Task: estimate the HSE06 result for TlBrF [Pm].
Answer: calculated bandgap 2.69 eV

Task: estimate the PBEsol result for Zn₂BeO₃ [Imm2, orthorhombic] (temperature: 300).
Answer: largest eigenvalue of the κl tensor at 300 K (Peierls–Boltzmann equation, DFT-PBEsol) 24.57 W/(m·K), orientation-averaged κph at 300 K with all elements monoisotopic, from PBEsol Boltzmann transport 24.53 W/(m·K), proportion of heat-carrying phonon scattering caused by 4-phonon interactions at 300 K (Peierls-Boltzmann equation, DFT-PBEsol) 6.6 %, thermal-conductivity-weighted median phonon mean free path Λ50 at 300 K (Boltzmann transport, PBEsol) 78.1 nm, phonon thermal conductivity in the a direction at 300 K from the BTE with PBEsol force constants 24.57 W/(m·K) and b-axis lattice thermal conductivity κ_lat at 300 K (PBEsol, phonon BTE) 21.52 W/(m·K)